amorphous In-Ga-Zn oxide (In:Ga:Zn = 1:4:1), O atom (bonded to 2 Ga and 1 Zn; 3.03 Å from the defect) at interstitial H (charge +1; as a hydroxyl; nearest metals Ga at 2.3 Å, Ga at 2.4 Å, Zn at 2.5 Å, Zn at 2.6 Å and Ga at 3.1 Å); DFT-r2SCAN (remark: not checked against measurements; a learned potential made the glass; without the cell's charged background, about 0.2 eV higher per unit of positive charge; with the core hole its sign may differ); initial-state chemical shift of the O 1s binding energy from its mean in the defect-free film -0.39 eV; initial-state O 1s core-level binding energy shift relative to the same atom in the defect-free structure 0.21 eV
clean (-111) face of ZrO2 in the monoclinic phase, F atom (bonded to Zr of the surface) of the adsorbed product of the step WF5* → WF4* + F* (earlier: WF6 dissociates at its bond to F), adsorption density 0.75 nm⁻²; r²SCAN ΔSCF on r²SCAN+rVV10 geometries (remark: its lab check passed, but had no case like this; the product may have lower forms); BE(F 1s) relative to E_vac of the surface prior to adsorption (single-line experimental calibration) 688.74 eV
Pmc21 MgZnO2 doped with 1.3×10^21 cm^-3 Zr on Zn sites (6.25% substitution), ordered-alloy model without spin-orbit coupling, periodic arrangement of neutral dopant atoms, undoped bulk r2SCAN cell dimensions; TASK on r²SCAN geometries (remark: not checked against measurements; the conduction band edge is ill-defined); shift with doping of the lowest-lying state of the split conduction band minimum (CBM) -0.807 eV; spectral weight of the lowest level of the split conduction band edge 47 %; conduction band edge shift ΔEc on doping (second-lowest split level) 0.726 eV; spectral weight carried by the second-lowest level arising from the conduction-band-edge splitting 46 %
gas-phase dissociative ionization e⁻ + MoCp(OMe) → Mo(OMe)⁺ + Cp + 2 e⁻; CCSD(T)//ωB97X-D3(BJ) (remark: not checked against measurements); thermochemical threshold Eth(0 K) 11.49 eV
a-TiSi2O6, reaction Si-O + H2O → Si-OH + H-O of one molecule with one Si-O bond, at a representative 1.61 Å Si–O bond, attacked Si coordinated by 4 O, leaving O by 1 Si and 1 Ti, Si–O–Ti angle 139°; PBE0-D3(BJ) on r²SCAN+rVV10 geometries (remark: not checked against measurements; a learned potential made the glass; other bonds change too; the search is unsure in glasses with a metal; counted from a lower form of the glass); insertion energy of the intact molecule from the gas phase to a site beside the bond in the empty glass -0.47 eV
clean anatase TiO2(101), Ru atom (bonded to 4 O) of intact adsorbed RuO4, adsorption density 0.86 nm⁻²; r²SCAN+rVV10; d_min(Ru–O) 1.67 angstrom; max. Ru-O bond distance 1.70 angstrom; height relative to the topmost heavy atom of the surface before adsorption 2.3 angstrom
Si(SiH3)2F-H cluster (silicon model) with its Si-H bond oxidized by H2O2 and HCl in aqueous solution, 3 more explicit waters, c(etchant) = 1 mol/L, etchant preassembled, oxidation in multiple steps; LC-ωPBE-D3(BJ)/SMD//B3LYP-D4 (remark: this method missed its lab check; the change with temperature is unreliable); decadic logarithm of the Eyring–Polanyi rate per bond in s⁻¹ at 80 °C with the pre-formed etchant complex at 1 mol dm⁻³ -8.2
H-free amorphous silicon oxycarbide with 9 at.% C (Si42C10O64 model), reaction Si-C + HCl → Si-Cl + H-C of one molecule with one Si-C bond, at the bond giving the lowest saddle point located; PBE0-D3(BJ) on r²SCAN+rVV10 geometries (remark: barely checked against measurements; the glass is a bond-switching model; probably about 0.2 eV too low, to judge by coupled cluster on molecules); barrier height from the molecule's lowest-energy configuration adjacent to the bond 1.50 eV